Calculated properties

Q: What does HSE06 on r²SCAN geometries give for an O atom (bonded to 1 In, 1 Ga and 1 Zn; 3.65 Å from the defect) at interstitial H (charge +1; as a hydroxyl; nearest metals Ga at 2.4 Å, Ga at 2.6 Å, In at 2.7 Å, In at 2.8 Å and In at 2.8 Å) in InGaZnO4 in the amorphous phase (remark: such values missed their lab check; a learned potential made the glass)?
A: The C_Q(¹⁷O) is 5.62 MHz.

Task: estimate the LAK on r²SCAN geometries result for an O atom (bonded to 1 In, 1 Ga and 1 Zn; 3.62 Å from the defect) at interstitial H (charge +1; as a hydroxyl; nearest metals Zn at 2.3 Å, Zn at 2.4 Å, Zn at 2.5 Å, Zn at 2.6 Å and In at 2.7 Å) in amorphous indium gallium zinc oxide with an atomic ratio of In:Ga:Zn = 1:1:4 (remark: such values missed their lab check; a learned potential made the glass).
Answer: C_Q(¹⁷O) 5.24 MHz

Q: What does r2SCAN give for an O atom (bonded to 2 In and 1 Ga; 3.38 Å from the defect) at interstitial H (charge +1; as a hydroxyl; nearest metals Ga at 2.5 Å, Ga at 2.6 Å, In at 2.9 Å, In at 3.3 Å and Zn at 3.5 Å) in amorphous indium gallium zinc oxide with an atomic ratio of In:Ga:Zn = 1:3:2 (remark: such values missed their lab check; a learned potential made the glass)?
A: The C_Q(¹⁷O) is 4.87 MHz and the asymmetry parameter η of the electric field gradient tensor is 0.20.

Task: estimate the r2SCAN result for an O atom (bonded to 3 In and 1 Zn at 1.97 to 2.26 Å) in amorphous indium gallium zinc oxide with an atomic ratio of In:Ga:Zn = 2:1:1 (quenched structure 2, no defects) (remark: such values missed their lab check; a learned potential made the glass).
Answer: C_Q(¹⁷O) -1.32 MHz and asymmetry parameter η of the electric field gradient tensor 0.10

Task: estimate the HSE06 on r²SCAN geometries result for an O atom (bonded to 2 In, 1 Ga and 1 Zn; to 2 In and 1 Ga without the defect; 2.87 Å from the defect) at an O vacancy holding two H (charge 0; as two H on metals; the missing O was bonded to 3 In and 1 Ga; nearest metals Ga at 1.9 Å, In at 2.3 Å, In at 2.3 Å, In at 2.4 Å and In at 3.5 Å) in amorphous indium gallium zinc oxide with an atomic ratio of In:Ga:Zn = 5:1:3 (remark: such values missed their lab check; a learned potential made the glass).
Answer: C_Q(¹⁷O) 3.30 MHz

Q: What does LAK on r²SCAN geometries give for an O atom (bonded to 2 In and 2 Zn; 3.43 Å from the defect) at interstitial H (charge -1; as a hydroxyl; nearest metals Ga at 2.4 Å, In at 2.6 Å, In at 2.7 Å, Zn at 3.3 Å and In at 3.6 Å) in amorphous indium gallium zinc oxide with an atomic ratio of In:Ga:Zn = 3:1:2 (remark: such values missed their lab check; a learned potential made the glass; it may ionize in a larger cell; metals trap two of the electrons, and in HSE06 such forms are almost never as stable as charge +1)?
A: The C_Q(¹⁷O) is 1.88 MHz.

Task: estimate the r2SCAN result for an O atom (bonded to 2 In and 1 Ga; 2.79 Å from the defect) at an O vacancy holding two H (charge +2; as one H on metal and a hydroxyl; the missing O was bonded to 4 In; nearest metals In at 2.1 Å, In at 2.3 Å, In at 2.6 Å, In at 2.6 Å and In at 3.3 Å) in amorphous indium gallium zinc oxide with an atomic ratio of In:Ga:Zn = 4:2:3 (remark: such values missed their lab check; a learned potential made the glass).
Answer: C_Q(¹⁷O) 5.12 MHz and asymmetry parameter η of the electric field gradient tensor 0.24

Task: estimate the r2SCAN result for an O atom (bonded to 4 In at 2.10 to 2.65 Å) in amorphous In-Ga-Zn oxide (In:Ga:Zn = 2:2:1) (defect-free, quenched sample 7) (remark: such values missed their lab check; a learned potential made the glass).
Answer: C_Q(¹⁷O) 3.36 MHz and asymmetry parameter η of the electric field gradient tensor 0.56